crystal, symmetry, case, theory, true stress at 1% elongation [GPa], true stress at 2.5% elongation [GPa], true stress at 5% elongation [GPa], true stress at 7.5% elongation [GPa], true stress at 10% elongation [GPa], true stress at 12.5% elongation [GPa]
AlN, P63mc, "wurtzite structure, in tension along [10-11], other stresses relaxed", RPBE, 2.81, 7.01, 13.9, 20.3, 26.2, 31.4